DFT results

* clean (110) surface of In0.5Ga0.5As, P atom (bonded to 3 H, and to Ga of the surface) of intact adsorbed PH3, θ = 0.69 nm⁻²: r2SCAN ΔSCF on r2SCAN+rVV10 geometries (remark: not checked against measurements; the alloy is an ordered stand-in) core-level P 2p3/2 binding-energy shift (relative to P bonded to 3 H in gaseous PH3) -0.80 eV, initial-state part of the P 2p3/2 shift (relative to P bonded to 3 H in gaseous PH3) 1.85 eV, final-state (screening) part of the P 2p3/2 shift (relative to P bonded to 3 H in gaseous PH3) -2.65 eV